DFT results

We ran LDA (VWN) on PbCdSnTeSe2 (Cm) (remark: doubtful: it includes the strain energy of another functional's geometry) and found that its energy of mixing from PbCdSnTe3 and PbCdSnSe3 in the Cm structure is 8.949 meV/atom.